DFT results

We ran HSE06, with r2SCAN's spin-orbit correction on stibnite (Sb$_2$S$_3$) and found that its calculated band gap in the cell is 1.76 eV. In the lab, it shows a band gap of 1.78 eV (298 K, direct).